DFT results

formula & space group & method & remark & result \\
\hline
InBAsSb & #25 & DFT (LDA) & without LO-TO splitting & highest zone-center phonon 650 cm⁻¹ \\
Ca4IBr7 & Cm & AM05 & - & calculated band gap 3.97 eV \\